DFT results

| Crystal | Space group | Theory | Result |
|---|---|---|---|
| InSbSe3 | Pnma, orthorhombic | the study of doping limits (r²SCAN+rVV10, against HSE06's band edges) | upper limit of the Fermi level under n-type doping, measured down from the CBM 0.07 eV |
| Te2O5 | P21 | the study of doping limits (r²SCAN+rVV10, against HSE06's band edges) | upper limit of the Fermi level under n-type doping, measured down from the CBM 0.069 eV; VBM-referenced Fermi energy at the hole-doping limit 0.92 eV |
| kesterite Ag2ZnGeS4 | I-4 | the study of doping limits (r²SCAN, against HSE06's band edges) | upper limit of the Fermi level under n-type doping, measured down from the CBM 0.556 eV; VBM-referenced Fermi energy at the hole-doping limit 0.22 eV |
| CuGa2AsS2 | I-4m2, tetragonal | the study of doping limits (r²SCAN, against HSE06's band edges) | upper limit of the Fermi level under n-type doping, measured down from the CBM -0.146 eV; VBM-referenced Fermi energy at the hole-doping limit 0.07 eV |
| Sr3Al2P4 | C2/c, monoclinic | the study of doping limits (r²SCAN+rVV10, against HSE06's band edges) | upper limit of the Fermi level under n-type doping, measured down from the CBM -0.28 eV; VBM-referenced Fermi energy at the hole-doping limit -0.19 eV |
| CaMg2As2 | P-3m1, trigonal | the study of doping limits (r²SCAN+rVV10, against HSE06's band edges) | upper limit of the Fermi level under n-type doping, measured down from the CBM -0.19 eV; VBM-referenced Fermi energy at the hole-doping limit -0.48 eV |
| MgHg3Se4 | P-43m | the study of doping limits (r²SCAN+rVV10, against HSE06's band edges) | upper limit of the Fermi level under n-type doping, measured down from the CBM -0.57 eV; VBM-referenced Fermi energy at the hole-doping limit 0.07 eV |
| Ag2HgGeTe2S2 | C2, monoclinic | the study of doping limits (r²SCAN, against HSE06's band edges) | upper limit of the Fermi level under n-type doping, measured down from the CBM 0.058 eV; VBM-referenced Fermi energy at the hole-doping limit 0.11 eV |
| Ag2ZnSnTe4 | I-4, tetragonal | the study of doping limits (r²SCAN+rVV10, against HSE06's band edges) | upper limit of the Fermi level under n-type doping, measured down from the CBM 0.28 eV; VBM-referenced Fermi energy at the hole-doping limit -0.04 eV |
| BaCu2GeS4 | P3_121, trigonal | the study of doping limits (r²SCAN, against HSE06's band edges) | upper limit of the Fermi level under n-type doping, measured down from the CBM 1.04 eV; VBM-referenced Fermi energy at the hole-doping limit 0.17 eV; higher of the two doping limits, each measured into the gap from its band edge 1.04 eV |
| MgZn3S4 | P-43m | the study of doping limits (r²SCAN, against HSE06's band edges) | upper limit of the Fermi level under n-type doping, measured down from the CBM 0.09 eV; VBM-referenced Fermi energy at the hole-doping limit -0.02 eV |
| Ag2ZnSnS4 (silver zinc tin sulfide) | I-42m, tetragonal | the study of doping limits (r²SCAN+rVV10, against HSE06's band edges) | upper limit of the Fermi level under n-type doping, measured down from the CBM 0.27 eV; VBM-referenced Fermi energy at the hole-doping limit 0.08 eV |
| Hg2CdSe3 | Cc, monoclinic | the study of doping limits (r²SCAN+rVV10, against HSE06's band edges) | upper limit of the Fermi level under n-type doping, measured down from the CBM -0.85 eV; VBM-referenced Fermi energy at the hole-doping limit -0.04 eV |
| BeZnSi2P4 | I-4, tetragonal | the study of doping limits (r²SCAN, against HSE06's band edges) | upper limit of the Fermi level under n-type doping, measured down from the CBM -0.11 eV; VBM-referenced Fermi energy at the hole-doping limit 0.10 eV |
| Cu2InGaTe4 | I-4, tetragonal | the study of doping limits (r²SCAN, against HSE06's band edges) | upper limit of the Fermi level under n-type doping, measured down from the CBM 0.43 eV; VBM-referenced Fermi energy at the hole-doping limit -0.30 eV |
| HgGa4As4S | R3m, rhombohedral | the study of doping limits (r²SCAN, against HSE06's band edges) | upper limit of the Fermi level under n-type doping, measured down from the CBM -0.08 eV; VBM-referenced Fermi energy at the hole-doping limit 0.63 eV |
| orthorhombic calcium metagermanate perovskite | - | the study of doping limits (r²SCAN, against HSE06's band edges) | upper limit of the Fermi level under n-type doping, measured down from the CBM -0.22 eV; VBM-referenced Fermi energy at the hole-doping limit 1.16 eV |
| PbZrS3 | Pnma, orthorhombic | the study of doping limits (r²SCAN, against HSE06's band edges) | upper limit of the Fermi level under n-type doping, measured down from the CBM -0.16 eV; VBM-referenced Fermi energy at the hole-doping limit 0.39 eV; higher of the two doping limits, each measured into the gap from its band edge 0.39 eV |
| BaCu2SnS4 (CBTS) | P3_121, trigonal | the study of doping limits (r²SCAN, against HSE06's band edges) | upper limit of the Fermi level under n-type doping, measured down from the CBM 0.32 eV; VBM-referenced Fermi energy at the hole-doping limit -0.07 eV |
| CdPSe2S | C2/m, monoclinic | the study of doping limits (r²SCAN+rVV10, against HSE06's band edges) | upper limit of the Fermi level under n-type doping, measured down from the CBM 0.72 eV; VBM-referenced Fermi energy at the hole-doping limit -0.06 eV |
| Ag2HgGeTeSe3 | Cm | the study of doping limits (r²SCAN+rVV10, against HSE06's band edges) | upper limit of the Fermi level under n-type doping, measured down from the CBM -0.114 eV; VBM-referenced Fermi energy at the hole-doping limit 0.14 eV |
| HgCd2Te2Se | Cmc21 | the study of doping limits (r²SCAN+rVV10, against HSE06's band edges) | upper limit of the Fermi level under n-type doping, measured down from the CBM -0.32 eV; VBM-referenced Fermi energy at the hole-doping limit -0.22 eV |
| CaAl2Si2-type BaMg2As2 | - | the study of doping limits (r²SCAN+rVV10, against HSE06's band edges) | upper limit of the Fermi level under n-type doping, measured down from the CBM -0.707 eV; VBM-referenced Fermi energy at the hole-doping limit -0.05 eV |
| CuZn2GaTe4 | I-42m | the study of doping limits (r²SCAN, against HSE06's band edges) | upper limit of the Fermi level under n-type doping, measured down from the CBM 0.82 eV; VBM-referenced Fermi energy at the hole-doping limit 0.07 eV; higher of the two doping limits, each measured into the gap from its band edge 0.82 eV |